{"formula": "Heusler Co2NbAl", "sg": "Fm-3m", "xc": "r2SCAN meta-GGA", "optical reflectivity R at 450 nm [%]": 64, "optical reflectivity R at 550 nm [%]": 58, "optical reflectivity R at 633 nm [%]": 50, "optical reflectivity R at 650 nm [%]": 49}
{"formula": "intermetallic V5Fe6Al", "sg": "Immm", "xc": "r2SCAN meta-GGA", "V 3d projected DOS at the Fermi level (states/eV per V atom)": 0.65, "Fe 3d projected DOS at the Fermi level (states/eV per Fe atom)": 1.06, "Al 3p projected DOS at the Fermi level (states/eV per Al atom)": 0.22}
{"formula": "intermetallic Cr3Ni12In", "sg": "P4/mmm", "xc": "r2SCAN meta-GGA", "per-atom electron population of the occupied Cr(3d) states": 5.1, "barycentre of the filled part of the Cr 3d band referenced to the Fermi energy [eV]": -2.45, "per-atom electron population of the occupied Ni(3d) states": 8.8, "barycentre of the filled part of the Ni 3d band referenced to the Fermi energy [eV]": -2.03, "per-atom electron population of the occupied In(5s) states": 1.3, "barycentre of the filled part of the In 5s band referenced to the Fermi energy [eV]": -6.83}
{"formula": "intermetallic LaAu3Al", "sg": "P63/mmc", "xc": "r2SCAN meta-GGA", "E_form [eV/atom]": -0.72}
{"formula": "YSbO4", "sg": "I41/a", "xc": "HSE06 hybrid DFT", "theoretical smallest valence-to-conduction band separation at the same k-point [eV]": 4.43, "theoretical Eg (with SOC) [eV]": 4.43, "theoretical minimum direct band gap with spin-orbit coupling [eV]": 4.43}
{"formula": "platinum boride (Pt5B2)", "sg": "C2/c", "xc": "r2SCAN meta-GGA", "ρ_calc [g/cc]": 18.2}
{"formula": "BaBiOsO6", "sg": "P312", "xc": "r2SCAN meta-GGA", "mean atomic spin moment of osmium including its induced spin density [μ_B]": 0.99}
{"formula": "lithium neptunium plutonium nitride (Li2NpPuN4)", "sg": "I-4m2", "xc": "HSE06 hybrid DFT", "theoretical smallest valence-to-conduction band separation at the same k-point [eV]": 1.34}
{"formula": "PrErS3", "sg": "P21/m", "xc": "r²SCAN shifted to the HSE06 gap", "remark": "4f levels left out", "theoretical excess of the optical onset over the energy gap [eV]": 0.87, "E_onset (direct absorption, α = 10/μm) [eV]": 3.42, "direct-transition absorption coefficient α(589 nm) [per μm]": 0.54, "ideal solar cell efficiency for a 0.5 μm thick absorber with direct absorption only [%]": 11.9}
{"formula": "ruthenium diselenide", "sg": "C2/m", "xc": "HSE06 hybrid DFT", "theoretical smallest valence-to-conduction band separation at the same k-point [eV]": 0.98, "theoretical Eg (with SOC) [eV]": 0.67, "experiment": "RuSe2 (Pa-3): optical gap = 1.0 eV (298 K)"}
{"formula": "intermetallic Pt2RhAl", "sg": "Cmmm", "xc": "r2SCAN meta-GGA", "zz component of the Rh electric-field-gradient tensor in its principal axis system [×10²¹ V/m²]": 5.06, "EFG asymmetry (Rh)": 0.68, "zz component of the Al electric-field-gradient tensor in its principal axis system [×10²¹ V/m²]": 0.86, "EFG asymmetry (Al)": 0.06, "size of the Al NMR quadrupolar coupling CQ [MHz]": 3.04, "position of the highest-frequency peak in the aluminum NQR spectrum [MHz]": 0.912}
{"formula": "sodium chromium americium oxide (NaCr2AmO8)", "sg": "I-4m2", "xc": "r2SCAN meta-GGA", "mean atomic volume [Å³/atom]": 13.8}